TaZnSi2 in No. 123, with the lattice vectors of TaZnAl2 by MS1 (remark: doubtful) => mean carrier speed at the Fermi energy 5.422 10⁵ m/s
La2IrRh in No. 225 by r2SCAN+D3(BJ)-ATM (remark: doubtful) => mean carrier speed at the Fermi energy 3.744 10⁵ m/s
ZrZn in No. 123 by BEEF-vdW (remark: doubtful) => mean carrier speed at the Fermi energy 2.901 10⁵ m/s, intraband plasma frequency ωp (isotropic average) 1.895 eV, ωp (basal plane) 1.884 eV, Drude plasma frequency for light polarized along c 1.918 eV, orientationally averaged ρλ figure of merit 53.90 10⁻¹⁶ Ω m², basal-plane ρλ 54.93 10⁻¹⁶ Ω m²
SrMgIrGa in No. 160, with the lattice vectors of SrMgNiGa by DFT-PBEsol (remark: doubtful) => mean carrier speed at the Fermi energy 4.657 10⁵ m/s
BaLa2Cd in P4mm by r2SCAN+SOC (remark: doubtful) => mean carrier speed at the Fermi energy 2.361 10⁵ m/s
Pd3In in No. 221, (111) plane strained biaxially by -1.5% by DFT-HSE06 => mean carrier speed at the Fermi energy 5.196 10⁵ m/s, elastic strain energy 6.073 meV atom⁻¹, average in-plane stress (σxx + σyy)/2 (tensile > 0) -4.217 GPa
W2RuNi in No. 25, +1% [001] uniaxial strain by r2SCAN-L => mean carrier speed at the Fermi energy 3.379 10⁵ m/s, elastic strain energy 1.180 meV atom⁻¹, uniaxial stress (tension positive) 2.970 GPa
BiTe3 in No. 123 by N12-SX => mean carrier speed at the Fermi energy 13.97 10⁵ m/s